- PbTi$_3$O$_8$ (Cmmm): GFN1-xTB (tight binding) theoretical widest gap near the Fermi level 1.483 eV, theoretical gap between filled and empty levels 1.483 eV
- Sn$_2$GeSiO$_8$ (C2), neutral Ge self-interstitial (Ge$_\text{i}$), periodic cell with 24 atoms: HSE06@PBE theoretical widest gap near the Fermi level 2.610 eV, theoretical gap between filled and empty levels 2.610 eV
- GaAl$_4$Sb$_5$ (R3m): DFT-PBE theoretical widest gap near the Fermi level 0.686 eV, theoretical gap between filled and empty levels 0.686 eV; vs lab value: Al0.8Ga0.2Sb (alloy, F-43m): band gap 1.49 eV (300 K, cast ingot, p-type 8.6e17 to 2.8e18 cm-3, optical)
- Ge5SiN8 (Pm), neutral H interstitial, 28-atom cell: BLYP theoretical widest gap near the Fermi level 2.211 eV, theoretical gap between filled and empty levels 0.000 eV
- cubic aluminium arsenide: DFT-PBEsol theoretical widest gap near the Fermi level 1.378 eV, theoretical gap between filled and empty levels 1.378 eV; vs lab value: band gap 2.16 eV (approximate)
- RbLuO$_2$ (R$\bar{3}$m), neutral H interstitial (H$_\text{i}$), periodic cell with 28 atoms: r2SCAN+D4 theoretical widest gap near the Fermi level 3.335 eV, theoretical gap between filled and empty levels 0.239 eV
- GaAl4As5 (Imm2): HSE03 theoretical widest gap near the Fermi level 1.944 eV, theoretical gap between filled and empty levels 1.944 eV
- Cd$_2$TeSe (P$\bar{4}$m2), neutral missing Se atom (VSe), periodic cell with 32 atoms: HSE06@PBE theoretical widest gap near the Fermi level 1.646 eV, theoretical gap between filled and empty levels 1.646 eV
- zirconium oxide (Pca2$_1$), neutral missing O atom (VO) (3-fold site), periodic cell with 24 atoms: DFT-PBEsol theoretical widest gap near the Fermi level 2.677 eV, theoretical gap between filled and empty levels 0.838 eV; vs lab value: ZrO2 (phase not stated): band gap 5.8 eV (gate oxide)
- BST 50/50 (P4mm), N dopant on an O site (NO) (site 2 of 4), 1-in-24 replacement: DFT-PBE theoretical widest gap near the Fermi level 1.516 eV, theoretical gap between filled and empty levels 0.000 eV; vs lab value: Ba0.5Sr0.5TiO3 (alloy, Pm-3m): optical gap 3.05 eV (film, spin-coated at 5500 rpm on Si, annealed at 850 C, Tauc plot from reflectance)
- Zn$_2$SSe (R3m): r2SCAN+rVV10 theoretical widest gap near the Fermi level 1.997 eV, theoretical gap between filled and empty levels 1.997 eV
- Ni$_4$TiSiO$_8$ (F$\bar{4}$3m): DFT-r2SCAN theoretical widest gap near the Fermi level 2.245 eV, theoretical gap between filled and empty levels 2.245 eV